| Crystal | Symmetry | Method | Mean distance from Br to its 7 nearest neighbours [Å] |
|---|---|---|---|
| Na2HOBr | P2_1/m | r2SCAN | 2.928 |